DFT results

DD-PBE0 on HSE06 geometries run on α-quartz SiO2 (space group P3221), interstitial H, charge 0, spin 1/2, about C2 symmetry (remark: this charge is never the stable one) finished: summed spin population Σρ(H) = 0.84 electrons, summed spin population Σρ(O) = 0.16 electrons, summed spin population Σρ(Si) = 0.00 electrons
r2SCAN on HSE06 geometries run on Si2N2O (space group Cmc21), nearest-neighbor H_i–N_O pair, q = +1, S = 1/2, approximate Cs symmetry finished: summed spin population Σρ(H) = 0.02 electrons, summed spin population Σρ(N) = 0.96 electrons, summed spin population Σρ(O) = 0.05 electrons, summed spin population Σρ(Si) = -0.03 electrons
PBEsol on HSE06 geometries run on hexagonal La2O3, nearest-neighbor H_i–H_i pair, charge state -1, total spin 1/2, approximate point group C2 (remark: this charge is never the stable one) finished: summed spin population Σρ(H) = 0.55 electrons, summed spin population Σρ(La) = 0.03 electrons, summed spin population Σρ(O) = 0.42 electrons
r2SCAN on HSE06 geometries run on monoclinic HfO2 (space group P21/c), vacancy of O next to interstitial H, charge -2, spin 1/2, on the O site with 4 Hf at a mean 2.20 Å, about C1 symmetry finished: summed spin population Σρ(H) = 0.01 electrons, summed spin population Σρ(Hf) = 0.69 electrons, summed spin population Σρ(O) = 0.29 electrons
DD-PBE0 on HSE06 geometries run on β-Si3N4 (space group P63/m), nearest-neighbor H_i–Mg_Si pair, q = 0, S = 1/2, approximate Cs symmetry finished: summed spin population Σρ(H) = 0.00 electrons, summed spin population Σρ(Mg) = 0.00 electrons, summed spin population Σρ(N) = 1.00 electrons, summed spin population Σρ(Si) = 0.01 electrons